Calculated properties

At the HSE level, the point defect $\mathrm{Ag_{Si}}$ in Si (charge -2, spin 1/2, about C1 symmetry, nucleus: Ag with 4 Si at 2.40 to 2.44 Å, part of the defect, 2.44 Å from the atom with the most spin) (remark: transition-metal guests' couplings missed their lab check; the orbital term is left out, and may be large) shows an axial component b of the ¹⁰⁷Ag hyperfine tensor (A$_{∥}$ = A$_{iso}$ + 2b) of -17.1 MHz.